Calculated properties

With hybrid DFT (HSE06), we obtain for an As-on-In substitution (As_In) in InN (F-43m) (1 of 16 replaced) a calculated occupied-unoccupied gap of 0.000 eV.
Calculations on a neutral Bi vacancy (6-fold site) in MnBi2S4 (C2/m) (28-atom cell) with r²SCAN50 (remark: not the ground state) yield a calculated occupied-unoccupied gap of 1.567 eV, a net spin magnetic moment per cell of 17 μB and a largest local magnetic moment (spin contribution) of 4.641 μB.
With HISS, we obtain for TiAl2Br8 (C2/c) a calculated occupied-unoccupied gap of 4.066 eV and a largest local magnetic moment (spin contribution) of 1.737 μB.
Calculations on a neutral W-on-Te antisite defect (W_Te) (site 2 of 2) in W2MoSe2Te4 (P-6m2) (supercell of 36 atoms) with hybrid DFT (HSE06) yield a calculated occupied-unoccupied gap of 0.000 eV.